crystal, space group, system, functional, remark, result
"hcp Ru(10-12) with a flat, clean surface", -, "cut with its top layer 0.53 Å above the next, primitive surface cell", r2SCAN + Boltzmann transport, this method missed its lab check, "1 − p, with p the Fuchs specularity parameter (0 for specular reflection) 0.770; ⟨Δρ·d⟩ per surface, average over current directions, thick film 7.65 μΩ cm nm; resistivity increase due to surface scattering times film thickness, per surface, for thick films carrying current along [1-210] 3.87 μΩ cm nm; resistivity increase due to surface scattering times film thickness, per surface, for thick films carrying current along [10-1-1] 11.44 μΩ cm nm; pre-relaxation diffuseness 1 - p of electron scattering (0 if perfectly specular) 0.720; surface-scattering contribution to the resistivity–thickness product per surface, thick-film limit, for fully diffuse scattering (p = 0) 9.94 μΩ cm nm"
monoclinic hafnium oxide, P21/c, "point defect Mn_{Hf}, charge -1, spin 2, about C1 symmetry, nucleus: O with 1 Mn at 1.93 Å and 2 Hf at 2.04 to 2.05 Å, 1.93 Å from the atom with the most spin", DFT-HSE06, -, ¹⁷O principal hyperfine coupling constant (smallest in magnitude) -1.57 MHz; ¹⁷O principal hyperfine coupling constant (middle by magnitude) -3.27 MHz; largest-magnitude principal value of the ¹⁷O hyperfine tensor 3.94 MHz; core-polarisation term of the isotropic ¹⁷O HFCC -1.09 MHz
elementary step MoCl* → Mo* + Cl* on Mo(110) in the presence of 14.3 preadsorbed Si* per nm², -, periodic surface cell of 1.12 square nanometres, harmonic transition-state theory on r2SCAN+rVV10//rev-vdW-DF2, "the same calculation in rev-vdW-DF2 missed its lab check on clean surfaces' barriers; the surface itself rearranges; the barrier may be too high, as the path starts above the reactants' lowest state", "log10 of the forward rate constant in s⁻¹ at 200 °C 6.6; log10 of the forward rate constant in s⁻¹ at 300 °C 7.5; log10 of the forward rate constant in s⁻¹ at 400 °C 8.2; log10 kb (s⁻¹ per site, unit coverages) at 300 °C 8.9"
elementary step *CH2N → *CH2 + *N on the Hf/N-terminated (100) facet of HfN, -, -, harmonic transition-state theory on r2SCAN+rVV10//rev-vdW-DF2, the same calculation in rev-vdW-DF2 missed its lab check on barriers; the program warned about an electronic state, "log10 of the forward rate constant in s⁻¹ at 200 °C -4.0; log10 of the forward rate constant in s⁻¹ at 300 °C -1.3; log10 of the forward rate constant in s⁻¹ at 400 °C 0.6; log10 kb (s⁻¹ per site, unit coverages) at 300 °C 5.5"
Mn at the Σ5 (310)[001] symmetric tilt grain boundary in fcc Rh, -, one solute atom per 0.91 nm², RPBE, only its sign in r2SCAN was checked against measurements, "ΔW_sep per solute atom (Rice-Wang), as-cleaved solute site, negative for embrittlement -0.01 eV"
amorphous ternary oxide containing indium and gallium in a mole ratio of 2 to 1, -, "Ga atom (neighbours O at 1.84, 1.85, 1.85 and 1.95 Å; nearest metal In at 3.13 Å), quenched structure 2, no defects", HSE06 ΔSCF on r2SCAN geometries, not checked against measurements; a learned potential made the glass, gallium 2p core-level binding energy minus its mean value in the film without defects 0.06 eV
rutile-phase TiO2 with 1 substitutional S on the O sublattice per 8-formula-unit supercell, -, "stress-free, space group Cm", r2SCAN+rVV10, not checked against measurements, VBM O fraction 0.59; VBM S fraction 0.28; VBM Ti fraction 0.14; titanium character of the conduction-band-edge states 0.94; oxygen character of the conduction-band-edge states 0.06
4H-silicon carbide, -, "point defect W_{i}, total magnetic moment 1 μB for q = +3 and 0 μB for q = +2", DFT-HSE06, -, triple donor level (+3/+2) above Ev 0.60 eV; triple donor level (+3/+2) below Ec 2.54 eV
gaseous ZrCl3(NEt2)⁻, -, "doublet, anion of: trichloro(diethylamido)zirconium", ωB97X-D3(BJ), -, shortest central atom–ligand distance d(Zr–Cl) 2.449 Å; longest centre–ligand distance r_max(Zr–Cl) 2.463 Å; distance between Zr and N 2.037 Å; smallest ∠(Cl–Zr–Cl) 101 degrees; θ_max(Cl–Zr–Cl) 133 degrees; smallest angle between Zr–Cl and Zr–N bonds at the same Zr atom 99 degrees
gas-phase reaction Rh(thd)3 + NH3 → Rh(NH2)(thd)2 + Hthd, -, "thd: 2,2,6,6-tetramethyl-3,5-heptanedionato", PBE0-D3(BJ), -, imaginary frequency of the transition state (absolute value) 183 cm^-1; breaking N-H bond length in the transition state 1.710 Å; breaking Rh-O bond length in the transition state 2.175 Å; TS O-H bond distance (bond being made) 1.035 Å; TS Rh-N bond distance (bond being made) 1.981 Å
the aqueous oxidation of the Si-Si bond of SiH(SiH3)(OH)-SiH3 (a cluster model of silicon) by H2O2, -, "3 further explicit waters, etchant at 1 mol/L, one-step oxidation", ωB97M-V/C-PCM//B3LYP-D4, this method missed its lab check; a lower path may exist, Gibbs free energy of activation ΔG‡ at 25 °C for the greatest climb from the reactants or any previously reached minimum 111.1 kJ mol⁻¹; common logarithm of the transition-state theory (TST) rate per bond per second in 1 molar etchant at 25 °C -6.7
gaseous FeH2(CO), -, name: carbonyldihydridoiron, r2SCAN-D4//ωB97X-D3(BJ), not checked against measurements, vertical detachment energy (VDE) of the anion 2.17 eV
exchange reaction Si(CH3)3(N(CH3)2) (g) + BH3 (g) → SiH(CH3)2(N(CH3)2) (g) + BH2CH3 (g), -, -, PBE0-D3(BJ)//ωB97X-D3(BJ), not checked against measurements, ΔH‡(298 K) relative to separated reactants on the singlet surface 19.1 kJ mol⁻¹
initially bare wurtzite ZnO(10-10) after replacing 1.5 O per nm² with S, -, in-plane supercell area: 1.34 nm2, r2SCAN+rVV10, -, "q_S from Bader charge analysis, averaged over added S with 3 Zn in the first coordination shell -0.90 e; mean length of the S-Zn bonds formed by added S with Zn coordination number 3 2.255 Å"
dissociation Al(C2H5)2(acac)* → Al(C2H5)2* + acac* on the Al/Ir-terminated IrAl(110) surface, -, acac: acetylacetonate, optB88-vdW//rev-vdW-DF2, this method puts whole depositions too far uphill; a bond is so stretched that an adsorbate may be little more than its pieces, reaction energy for separately adsorbed reactants and products 0.54 eV
titanium monosilicide (TiSi), Pnma, "(201)-oriented surface, outer planes as cut: Si/TiSi/Ti/Ti at depths of 0.0/0.6/1.2/1.3 Å, axes: 6.5 × 3.6 × 5.0 Å", RPBE//rev-vdW-DF2, not checked against measurements, workfunction 4.22 eV
"P–Cu pair (neutral atoms, isolated)", -, "b = 0 trajectory on the lowest electronic state found, as a function of relative translational energy", scalar-relativistic r2SCAN, not checked against measurements, minimum interatomic separation R_min in a collision at 1 eV 1.582 Å; minimum interatomic separation R_min in a collision at 3 eV 1.504 Å; minimum interatomic separation R_min in a collision at 10 eV 1.341 Å; minimum interatomic separation R_min in a collision at 30 eV 1.130 Å; minimum interatomic separation R_min in a collision at 100 eV 0.883 Å; minimum interatomic separation R_min in a collision at 300 eV 0.685 Å
"bare TaN(100) in the cubic structure following chlorine adsorption, 5.2 × 10¹⁴ cm⁻² Cl added", -, "removal of one surface atom as TaCl(g), in-plane supercell area: 0.77 nm2", rev-vdW-DF2//r2SCAN+rVV10, not checked against measurements; an upper bound; r2SCAN+rVV10's magnetism here may be an artefact; the starting surface has a lower form, "ΔE_rem (minimum over sites found, any ligands supplied by the surface) 8.51 eV"
gas-phase reaction Hf(CH3)2Cp2 + cyclo[CH2SiH2CH2SiH2] → Hf(CH2SiH2CH2SiH2CH3)(CH3)Cp2, -, second reactant: a molecular model of a carbosilane ring of two Si; surface modeled: a low-k organosilicate, transition-state theory with Eckart tunneling on PW6B95-D3(BJ)//ωB97X-D3(BJ), "not checked against measurements; another of the model's groups binds in the highest saddle, which may lie too low", log₁₀ of the rate coefficient in cm³ molecule⁻¹ s⁻¹ at 100 °C in the high-pressure limit -35.9; log₁₀ of the rate coefficient in cm³ molecule⁻¹ s⁻¹ at 200 °C in the high-pressure limit -32.0; log₁₀ of the rate coefficient in cm³ molecule⁻¹ s⁻¹ at 300 °C in the high-pressure limit -29.5; log₁₀ of the rate coefficient in cm³ molecule⁻¹ s⁻¹ at 400 °C in the high-pressure limit -27.6
gaseous PMe2(tBu), -, -, PBE0-D3(BJ), -, μ 1.27 D; E(HOMO) -6.19 eV; calculated HOMO–LUMO gap 5.99 eV; zero-point vibrational energy (ZPVE) 518.2 kJ mol⁻¹; standard molar entropy at 298 K 402 J/(mol K); harmonic vibrational frequency of the most intense IR band 3034 cm^-1
dissociation of adsorbed CH3CH2C into adsorbed CH3CHC and H on Ir(211), -, -, r2SCAN+rVV10//rev-vdW-DF2, not checked against measurements, reaction energy for separately adsorbed reactants and products -0.39 eV
"silicon nitride wet-etch step in which water, aided by H2SO4, cleaves the Si-N bond of the model cluster Si(NH2)2(OH)-NHSiH3 in aqueous solution", -, "with 3 extra water molecules treated explicitly, 1 mol L⁻¹ preassembled etchant, via an associative pathway", LC-ωPBE-D3(BJ)/SMD//B3LYP-D4, this method missed its lab check, "ΔG(separated reactants → reactant complex) at 25 °C -31.1 kJ mol⁻¹; ΔG‡(TS1) vs. separated reactants (Si–O formation, 25 °C) -24.2 kJ mol⁻¹; free-energy difference at 25 °C (first intermediate, an adduct, minus separated reactants) -60.0 kJ mol⁻¹; Gibbs energy ΔG of the 2nd intermediate (addition complex) relative to the infinitely separated reactants at 25 °C -86.5 kJ mol⁻¹; ΔG‡ for H transfer via TS3 measured from the separated reactants at 25 °C -66.5 kJ mol⁻¹; ΔG(separated reactants → adduct IM3) at 25 °C -77.2 kJ mol⁻¹"
TiO2 glass, -, "reaction Ti-O + H2 → Ti-H + H-O of one molecule with one Ti-O bond, lowest identified by screening such bonds", PBE0-D3(BJ) on r2SCAN+rVV10 geometries, the same calculation in r2SCAN+rVV10 missed its lab check on reaction energies; a learned potential made the glass; the search is unsure in glasses with a metal; reducing the cations instead may be far more favourable; the attacked bond doesn't fully break, E(product) − E(empty glass) − E(free molecule) 0.41 eV
bare Si(100) in the p(2×2) buckled-dimer reconstruction, -, "Cl atom (bonded to Si of the surface; one of 2 alike) of reacted Cl2 (split into 2 × Cl (on Si)), surface coverage 0.85 nm⁻²", r2SCAN on r2SCAN+rVV10 geometries, other products may be lower, "ground-state Bader charge of Cl -0.76 e; atoms-in-molecules (AIM) charge on Cl with the core vacancy present and its charge counted -0.02 e; ΔN_Bader of the adsorbate (core-hole state minus ground state, overestimates charge transfer) 0.25; full span of initial-state Cl 2p3/2 XPS shifts within the set of like atoms (highest − lowest) 0.17 eV"
[Hf(C2O4)2(H2O)4] species in an aqueous medium, -, "square antiprismatic, singlet, ligand bound by 4 carboxyl O; ligand, in any protonation state: oxalate", ωB97M-V/SMD//B3LYP-D4 with no outer waters, -, HOMO energy level (E_HOMO) -10.092 eV; lowest unoccupied molecular orbital (LUMO) energy (state may be diffuse) 0.465 eV; continuum-model energy of solvation -468.7 kJ mol⁻¹; molecular dipole moment 35.28 D
AlBr* + H* → HBr* + Al* on Al3Ta(110) (Al termination), -, -, RPBE//rev-vdW-DF2, "the surface itself rearranges; only an estimate, as no saddle converged", activation barrier from reactants adsorbed at infinite separation 1.03 eV
reactant-side complex on the gas-phase abstraction pathway from YCl3 + H to YCl2 + HCl, -, calculated as a doublet, PW6B95-D3(BJ)//ωB97X-D3(BJ), not checked against measurements, enthalpy relative to the separated reactants at 298 K -19.1 kJ mol⁻¹
gas-phase reaction Si(OMe)3(acac) → Si(OMe)3 + acac, -, acac: acetylacetonato, a collision-limit estimate on r2SCAN-D4//PBE0-D3(BJ), not checked against measurements, log10 of the upper limit to the high-pressure-limit rate constant (s⁻¹) at 200 °C -23.4; log10 of the upper limit to the high-pressure-limit rate constant (s⁻¹) at 300 °C -15.6; log10 of the upper limit to the high-pressure-limit rate constant (s⁻¹) at 400 °C -10.1
breaking of the Si-N bond by HF2⁻(aq) in SiN_x modeled as the cluster Si(NH2)2F-NHSiH3, -, "1 further explicit water, etchant at 1 mol/L, associative path", ωB97M-V/C-PCM//B3LYP-D4, "this method missed its lab check; the change with temperature is unreliable; probably overstates the barrier, as another protonated group would leave first; with so few waters the separated reactants lie too high, so the etchant seems too reactive; ωB97M-V's Si-N barriers are far below those from measured etch rates", common logarithm of the transition-state theory (TST) rate per bond per second in 1 molar etchant at 80 °C 4.8
"O-deficient, Mg-doped monoclinic HfO2 (P21/c), 3.12% of cation sites holding Mg and 1.56% of O sites empty for charge neutrality", -, "in-plane cell vectors of the polar phase's (111) plane scaled by -2% biaxial strain, own orientation of lowest energy, one special quasi-random Hf31MgO63 cell", DFT-r2SCAN, not checked against measurements; the monoclinic phase is strongly distorted, shortest edge length of the pseudo-cubic unit cell 5.031 Å; intermediate pseudocubic lattice parameter 5.151 Å; largest of the three pseudocubic cell lengths 5.351 Å
defective SrTiO3 in the perovskite structure with 1 Sr vacancy and 2 Ti-site Ta per 8 f.u., -, "lowest in energy of the arrangements tried, cell shape and volume relaxed, space group P2", DFT-PBEsol, not checked against measurements, "minimum Γ-point optical phonon wavenumber (39-atom cell, without LO/TO splitting) 50 cm^-1; highest optical phonon frequency at q = 0 (39-atom cell, no non-analytical correction) 869 cm^-1"
amorphous ternary oxide containing indium and zinc in a mole ratio of 1 to 1, -, "O atom (neighbours Zn at 1.90 Å (which has 4 O), In at 2.10 Å (5 O), In at 2.12 Å (6 O); 2.37 Å from the defect) at interstitial H (charge -1; as H on metal; nearest metals In at 1.8 Å, In at 2.0 Å, In at 2.9 Å, In at 2.9 Å and In at 3.0 Å)", HSE06 on r2SCAN geometries, such values missed their lab check; a learned potential made the glass; usually not the lowest form at this charge, nuclear quadrupole coupling constant C_Q of ¹⁷O 5.56 MHz; quadrupole asymmetry parameter η 0.29